When ScMn6Sn6(10-11) surface (P6/mmm) (outermost layer 2 Sn, subsurface 3 Mn) is calculated with r2SCAN, the direction-averaged surface stress (tensile positive) is 1.0 N/m.